ωB97M-V/SMD//B3LYP-D4 run on transition state in the aqueous oxidation of the Ge-Ge bond of Ge(GeH3)3-GeH3 (a cluster model of germanium) by H2O2, 3 further explicit waters, etchant at 1 mol/L, one-step oxidation; at this point: 2 Ge-O bonds form, Ge-Ge breaks and O-O breaks finished: Ge-Ge Wiberg bond order (bond to the leaving group) = 0.81, central Ge atomic charge (IAO) = -0.07 e, intrinsic atomic orbital (IAO) charge of the departing germanium = 0.40 e, bond order (Wiberg) of the nascent Ge–O bond = 0.15
ωB97M-V/SMD//B3LYP-D4 run on second transition state in the aqueous cleavage of the Ge-Ge bond of Ge(OGeH3)2(GeH3)-GeH3 (a cluster model of germanium under its native oxide) by OH⁻, 3 further explicit waters, etchant at 1 mol/L, associative path; at this point: Ge-Ge breaks finished: Ge-Ge Wiberg bond order (bond to the leaving group) = 0.22, central Ge atomic charge (IAO) = 1.24 e, intrinsic atomic orbital (IAO) charge of the departing germanium = -0.35 e
ωB97M-V/SMD//B3LYP-D4 run on transition state in the aqueous oxidation of the Ge-Ge bond of GeH2(OH)-GeH3 (a cluster model of germanium) by H2O2 with F⁻, 3 further explicit waters, etchant at 1 mol/L, its parts already together, one-step oxidation; at this point: 2 Ge-O bonds form, Ge-Ge breaks, O-O breaks and H transfer finished: Ge-Ge Wiberg bond order (bond to the leaving group) = 0.66, central Ge atomic charge (IAO) = 0.86 e, intrinsic atomic orbital (IAO) charge of the departing germanium = 0.15 e, bond order (Wiberg) of the nascent Ge–O bond = 0.56
ωB97M-V/SMD//B3LYP-D4 run on first transition state in the aqueous cleavage of the Ge-Ge bond of Ge(OGeH3)(GeH3)2-GeH3 (a cluster model of germanium under its native oxide) by HF2⁻, 3 further explicit waters, etchant at 1 mol/L, direct path with no adduct; at this point: Ge-F forms and Ge-Ge breaks finished: Ge-Ge Wiberg bond order (bond to the leaving group) = 0.11, central Ge atomic charge (IAO) = 0.89 e, intrinsic atomic orbital (IAO) charge of the departing germanium = -0.40 e, bond order (Wiberg) of the nascent Ge–F bond = 0.52